Computed values

Calculations on the (11-20) surface of In4AlP2As3 [R3m] (8.5 Å film) with DFT (r2SCAN) (remark: doubtful: it includes the strain energy of another functional's geometry) yield a surface energy of 0.60 J/m2.
Calculations on Al₃Th [P6₃/mmc, hexagonal] with DFT (PBEsol) yield a density of states within about 0.4 eV of the Fermi level of 0.514 states/eV per atom.
Calculations on the AlN(110) surface [F-43m, cubic] (d_slab = 4.7 Å) with DFT (PBEsol) yield an electron affinity of 3.68 eV. Experimentally, AlN (phase not stated) has an electron affinity of 1.9 eV (clean surface, approximate).
With DFT (PBEsol), we obtain for a neutral Al vacancy (next to 4 Al, 6 Ta and 2 Ti) in TiTaAl2 [Amm2] (24-atom cell) a density of states within about 0.4 eV of the Fermi level of 0.752 states/eV per atom.
Calculations on a lead substitutional on tin (Pb(Sn)) in PSn [P-3m1, trigonal] (substituted fraction x = 1/18) with MACE-MPA-0 (machine-learned potential) (remark: doubtful: it relaxed to a cell whose proportions differ from the given one's by over 8%) yield a substitution energy of 0.25 eV.
Calculations on the (11-20) surface of NiCuAl [P3m1] (6.6 Å film) with PET-OMat-S (machine-learned potential) yield a surface energy of 1.50 J/m2.
Calculations on ordered MgTe₀.₂₅S₀.₇₅ [Pm-3m, cubic] with PET-OMAD-S (machine-learned potential) yield a volume of 19.7 Å³/atom.
With optB88-vdW, we obtain for a neutral tin vacancy defect (Vac(Sn)) in ordered Sn₀.₁₂₅Si₀.₃₇₅Ge₀.₅ [Amm2, orthorhombic] (32-atom supercell, referenced to the pure elements) (remark: doubtful: it includes the strain energy of another functional's geometry) a formation energy of 0.96 eV.